{"compound": "dimerized Si0.5Ge0.5(100) (2×1) with one Cl at each end of every dimer, after O adsorption at an areal density of 6.5 atoms per nm²", "system": "1.23 nm² cell", "method": "r2SCAN+rVV10", "remark": "a rebuilt layer, which a real surface needn't reach; from a provisional projection; one random arrangement of the alloy", "mean ICOHP in the unmodified structure for the back bonds to Ge that remain intact when surface Si binds 3 added O and is lifted [eV]": -5.36, "avg. intact Si-Ge back-bond ICOHP (after modification, lifted surface Si bonded to 3 added O) [eV]": -5.73}
{"compound": "Ge(111), with one H on each top Ge atom, after replacing 0.8 H per nm² by Cl", "system": "1.25 nm² cell", "method": "r2SCAN+rVV10", "remark": "from a provisional projection", "initial mean ICOHP of intact Ge–Ge backbonds, surface Ge later bonded to 1 added Cl [eV]": -5.29, "ICOHP_avg,after of retained Ge–Ge back bonds for surface Ge coordinated by 1 added Cl [eV]": -5.29}